First-principles data

Calculations on an isolated sheet of ordered Sn0.5Ge0.5Se2 (space group #12) (1 ML) with PBE+D3(BJ) yield an ionisation energy of 5.72 eV.
With GGA-PBE, we obtain for the (11-20) surface of NiFe (space group P-6m2) (8.6 Å film) a DOS near EF (about ±0.2 eV) of 0.957 states/eV per atom, a spin polarization around the Fermi energy of -58.78 % and a highest spin magnetic moment among all atomic sites of 3.055 μ_B.
Calculations on FeCrAs (space group #129) with GGA-PBEsol (remark: doubtful) yield a heat of formation of -0.13 eV atom⁻¹.
Calculations on ordered SnS0.25Se1.75 (space group #6) with PBE+D3(BJ) yield a conduction-band effective mass of 0.28 mₑ.
Calculations on the (100) surface of Ta6C5Si (space group #12) (slab thickness = 14.6 Å) with r2SCAN+D3(BJ)-ATM yield a workfunction of 3.93 eV.
Calculations on N substituting for O (6-fold site) in hexagonal La2O3 (space group P-3m1) (under +1.5% of biaxial strain in the (0001) plane, 1 in 18) with GGA-PBEsol (remark: doubtful) yield a highest spin magnetic moment among all atomic sites of 0.277 μ_B.
With rev-vdW-DF2, we obtain for Bi2SbGaTe6 (space group #8) an average interlayer spacing of 10.11 angstrom.
Calculations on the neutral oxygen vacancy (site 8 of 8) in ZnCdMg2O4 (space group #1) (32-atom supercell, elemental reference states) with LDA (remark: doubtful: it includes the strain energy of another functional's geometry) yield an E_form of 5.41 eV.
With HSE06@PBE, we obtain for the (11-20) surface of CuPt-ordered GaP0.5As0.5 (slab thickness = 4.0 Å) an electron affinity χ of 3.39 eV.
With GGA-PBEsol, we obtain for an isolated sheet of GeSb2SeTe3 (+1% in-plane biaxial strain) (remark: doubtful) an ionisation energy of 4.68 eV.
With HSE06+D3(BJ), we obtain for aluminum replacing germanium in ordered Ge0.75Si0.25O2 (space group #148) (1/6 substitution) (remark: doubtful: the moment doesn't fit the electron count, so bands are partly filled on this k-mesh) a calculated largest Eg near the Fermi energy of 3.616 eV, a calculated ε(lowest unoccupied) − ε(highest occupied) of 0.000 eV, a net spin magnetisation per cell of 0.502 μ_B and a highest spin magnetic moment among all atomic sites of 0.046 μ_B.
Calculations on the (11-20) surface of α-molybdenum diboride (space group #191) (slab thickness = 10.6 Å) with r²SCAN yield an average nearest-neighbor distance of 1.942 angstrom, a film thickness (nucleus to nucleus) of 9.187 angstrom and a smallest interatomic separation of 1.684 angstrom.